According to GFN1-xTB (tight binding), trigonal CSi<sub>5</sub> [P3m1, #156] (under an applied pressure of 3 GPa) has a mean atomic volume of 17.8 Å³/atom.